| compound | symmetry | system | functional | remark | heat of formation [eV atom⁻¹] |
|---|---|---|---|---|---|
| RuVCoGa | F-43m, No. 216 | - | r²SCAN | - | -0.38 |
| SnSiO4 | Cmmm, No. 65 | - | AM05 | - | -2.05 |
| tetragonal strontium stannate | - | - | GAM | - | -1.98 |
| Ca3Ni7SiGe | R-3m, No. 166 | R-3m order with 0% unlike pairs | GGA-PBEsol | - | -0.39 |
| Cd4Se2STe | P1 | P1 order with 80% unlike pairs | DFT-LDA | doubtful: it includes the strain energy of another functional's geometry | -0.49 |
| Al4Te3O3 | Cm | - | GGA-PBEsol | - | -1.50 |
| TaNbCo2Al4 | P-4m2, No. 115 | - | AM05 | - | -0.22 |
| lithium tin trichloride | P1, No. 1 | - | WC | doubtful: it includes the strain energy of another functional's geometry | -1.35 |
| CoRuP2 | P2_1/m, No. 11 | - | GGA-PBEsol | - | -0.66 |
| Pb5SiC4 | Cm | - | GGA-PBEsol | - | 0.74 |
| TaW3Se6Te2 | P-6m2 | - | HSE06+D3(BJ) | doubtful: it includes the strain energy of another functional's geometry | -0.50 |
| Rb3K2CuAsP | R-3m, No. 166 | R-3m order with 100% unlike pairs | r2SCAN+D4+SOC | doubtful: it includes the strain energy of another functional's geometry | -0.38 |
| ZrWGe | I4/mmm | - | MACE-MPA-0 (machine-learned potential) | - | -0.46 |
| Cd4Zn2S3Te3 | P3m1, No. 156 | - | AM05 | doubtful: it includes the strain energy of another functional's geometry | -0.42 |
| Rb4AgI5 | Immm, No. 71 | - | PET-OMat-S+D3(BJ) (machine-learned potential) | - | -1.43 |
| Mo4V5CrCo2 | C2/m, No. 12 | - | GGA-PBEsol | - | -0.01 |
| Y2Ni4AlSi3 | P-4m2 | - | SCAN | doubtful: it includes the strain energy of another functional's geometry | -0.87 |
| SrMnNiGe2 | C2, No. 5 | - | SOGGA | doubtful: it includes the strain energy of another functional's geometry | -0.36 |
| Ti2CrRu | Fm-3m | - | DFT-LDA | doubtful | -0.33 |
| TaNbCN | Cm, No. 8 | - | SevenNet-l3i5 (machine-learned potential) | - | -0.80 |
| C6F4Br2 | P2_1/c, No. 14 | - | PET-MAD-S 1.6+D3(BJ) (machine-learned potential) | - | -0.65 |
| Ba2CoLiN | P4/mmm, No. 123 | - | r²SCAN | - | -0.20 |
| BaCaHf2O6 | Fm-3m, No. 225 | - | SevenNet-l3i5 (machine-learned potential) | - | -3.31 |
| AlCo2Cu5 | C2/m | - | GGA-PBEsol | - | 0.02 |